Computed values

Cu adatom on Cu(110), ε$_{biax}$ = −3%; PBEsol (remark: not checked against measurements); barrier for exchange with a surface atom 0.261 eV